Calculated properties

| Formula | Space group | Functional | Mean electron mass [m_e] |
|---|---|---|---|
| monoclinic Bi<sub>2</sub>O<sub>7</sub>Si<sub>2</sub> | C2/m, no. 12 | DFT-r2SCAN | 0.75 |